[HISS] monoclinic hafnium oxide [P21/c], titanium-on-hafnium substitution, total magnetic moment 0 μB for q = 0 and 1 μB for q = -1 (remark: such values missed their lab check): emission width at 0 K (electron capture at charge 0) = 0.64 eV
[HSE06 on r2SCAN+rVV10 geometries] Lu-substituted AlN in the layered hexagonal phase, kept flat, with Lu at 8.33% cation-site occupancy, on a wurtzite-phase (0001) template at -3% epitaxial strain, single quasirandom Al44Lu4N48 supercell (remark: this method missed its lab check): calculated band gap (counting any defect levels) = 4.23 eV
[r2SCAN+rVV10] HF-adsorbed β-Si3N4(10-10) (6.8 molecules/nm², initially bare), 1.32 nm² surface cell (remark: a rebuilt layer, which a real surface needn't reach): mean Bader charge before the modification (lifted surface Si bonded to 2 F of the added atoms) = 3.11 e, mean Bader charge after the modification (lifted surface Si bonded to 2 F of the added atoms) = 3.30 e, mean length of the intact back bonds to N before the modification (lifted surface Si bonded to 2 F of the added atoms) = 1.694 Å, mean length of the intact back bonds to N after the modification (lifted surface Si bonded to 2 F of the added atoms) = 1.728 Å
[r2SCAN ΔSCF on r2SCAN+rVV10 geometries] clean (100) surface of TiN, surface Ti atom (bonded to 5 N, and to O of the adsorbate; 0.1 Å below the adsorbate-free surface's top heavy atom) beside intact adsorbed SiMe3(OMe), adsorbate coverage of 0.86 per nm² (remark: its lab check passed, but had no case like this; its calibration, in a metal, may not carry over): core-level Ti 2p3/2 binding energy (from the Fermi level, calibrated to one measured line) = 454.91 eV
[LDA on r2SCAN+rVV10 geometries] W in place of Hf at the 180° domain wall on (010) in polar orthorhombic (Pca21) HfO2, with the tetragonal pattern reversed and the polar layers in register, which is locally Pbca, charge +2, defect at (0, 0, 0) of the non-polar parent's cell, one defect per 106 Å² of wall (remark: not checked against measurements; uncorrected for its images' field, which can attract the wall): binding energy to the wall (positive if they attract) = -0.008 eV, size of its energy difference between the two domains = 0.001 eV
[optB88-vdW//rev-vdW-DF2] HCN/Ti5Si3(0001) with mixed Si/Ti termination (remark: the same calculation in rev-vdW-DF2 missed its lab check; its magnetic state may differ from rev-vdW-DF2's; the program warned about an electronic state): adsorption energy (negative if bound) = -4.06 eV, formation energy (against CH4(g), NH3(g) and H2(g)) = -0.97 eV
[r2SCAN+rVV10 on rescaled rev-vdW-DF2 geometries] Br_Si defect in the topmost plane of the Si-terminated (111) surface of CoSi2, off-site relaxation of Br (remark: the same calculation in rev-vdW-DF2 missed its lab check on pure metals; the thin clean slab is slightly more stable with its upper planes slid): substitution energy (Br taken from gaseous HBr minus ½ H2, Si returned to solid Si) = -0.23 eV, segregation energy (from the like site 6.1 Å deep, negative if this site is favored) = -3.93 eV
[LC-ωPBE] Si dangling bond (backed by two O and one Ge) near the interface of SiO2 on Ge(001), 1.1 Å into the amorphous SiO2 from interface 2, total charge 0, reaction: Si• + H2O → Si-OH + H (remark: one path at one site in one model; the bonds that change differ from those named; the released atom ends up bonded, not free; an end point may not be fully relaxed; more than one step, with one saddle converged; the path dips below its end; not checked against measurements): reverse barrier = 1.04 eV
[PBEsol at r2SCAN's lattice] α-quartz silica, complex of an aluminum-on-silicon substitution and a gallium-on-silicon substitution, C1-symmetric defect with net charge -1: mean distance from Al to 3 O neighbours (for the defect's Al) = 1.727 Å
[LAK on r2SCAN geometries] amorphous In-Ga-Zn oxide (In:Ga:Zn = 10:1:1), In atom (neighbours O at 2.19, 2.20, 2.21, 2.22, 2.24 and 2.33 Å; nearest metal Zn at 3.02 Å; 4.65 Å from the defect) at an O vacancy (charge +1; the missing O was bonded to 3 In and 1 Zn; nearest metals In at 2.2 Å, In at 2.2 Å, Zn at 2.7 Å, In at 2.8 Å and Zn at 3.7 Å) (remark: a learned potential made the glass; this form is never the stable one in HSE06): net s spin on the atom (in its PAW sphere) = 0.004 electrons, net p spin on the atom (in its PAW sphere) = 0.004 electrons, net d spin on the atom (in its PAW sphere) = 0.002 electrons
[RPBE//r2SCAN+rVV10] Cl/RuAl(110) with 8.0 Cl atoms nm⁻² adsorbed on the originally clean surface, reaction Cl(g) → Cl(surface), 1.00 nm² surface cell (remark: r2SCAN+rVV10 missed its lab check; r2SCAN+rVV10's magnetism here may be an artefact): mean reaction energy (from zero up to this coverage) = -2.99 eV
[transition-state theory on optB88-vdW//r2SCAN+rVV10] clean (110) surface of molybdenum, pentanenitrile adsorbed, cell footprint 1.12 nm², gas pressure set to 10 Pa (remark: not checked against measurements): log10 of the equilibrium fractional coverage by the intact molecule, ignoring reactions (250 °C) = 0.0